Simulation summary

formula & functional & remark & reaction threshold energy from thermochemistry at 0 K [eV] \\
\hline
the gas-phase dissociative electron attachment e⁻ + GeCl2(C2H4) → GeCl(C2H4) + Cl⁻ & B2GP-PLYP-D3(BJ)//ωB97X-D3(BJ) & not checked against measurements & 0.14 \\